Calculated properties

At the r2SCAN+rVV10 level, Fe1 S6 Ta2 (space group Cm, monoclinic) shows an exfoliation energy of 22.0 meV/Å² and an exfoliation energy without the dispersion term of 3.81 meV/Å².
At the r2SCAN+rVV10 level, Cl2 Gd2 N1 (space group P$\bar{3}$m1, trigonal) shows an exfoliation energy of 15.1 meV/Å².
According to r2SCAN+rVV10, MnGe2Se4 (space group C2/m) has an exfoliation energy of 16.6 meV/Å² and an exfoliation energy without the dispersion term of 3.01 meV/Å².
At the r2SCAN+rVV10 level, CrSiSe3 (space group R-3) shows an exfoliation energy of 18.4 meV/Å² and an exfoliation energy without the dispersion term of 3.6 meV/Å².